Calculated properties

the mean of r²SCAN and BEEF-vdW gives O/Al(1 ML)/Rh(111) (ε = +0.7%) an O adsorption energy at 1/4 ML coverage of -4.73 eV, an adsorption energy E_ads of the O added between 1/4 and 1/2 ML of -4.63 eV, a ΔE_ads(O, 1/2 → 1 ML) of -4.82 eV, a Φ(1/4 ML) − Φ(clean) of 0.27 eV, a ν(O–surface) at 1/4 ML coverage of 479 cm^-1 and an energy of interchanging the first and second layers of the O-covered surface of 0.97 eV atom⁻¹. r²SCAN (free layers: 2, k points: 12, layers: 4) predicts that O on Ni/Ni/Cu(111) (ε = -1%) has an O adsorption energy at 1/4 ML coverage of -2.57 eV.